Computed values

[hybrid DFT (HSE06)] cubic CsClO4 (F-43m): formation enthalpy = -0.64 eV per atom [experiment: CsClO4 (orthorhombic, Pnma): formation enthalpy = -103.86 kcal/mol (298 K)]
[DFT (r2SCAN)] YBC (Cmcm): formation enthalpy = -0.55 eV per atom
[DFT (r2SCAN)] AuPt3 (I4/mmm): formation enthalpy = 0.06 eV per atom
[DFT (r2SCAN)] Cu3CsS2 (P-3m1): formation enthalpy = -0.62 eV per atom
[DFT (r2SCAN)] TcNaCs2Cl6 (Fm-3m): formation enthalpy = -1.76 eV per atom
[r2SCAN+rVV10] CsInCl3 (Fm-3m): formation enthalpy = -1.78 eV per atom
[r2SCAN+rVV10] beryllium metaphosphate (C2/m): formation enthalpy = -2.50 eV per atom
[r2SCAN+U+rVV10] VLiCl3 (C2/m): formation enthalpy = -1.77 eV per atom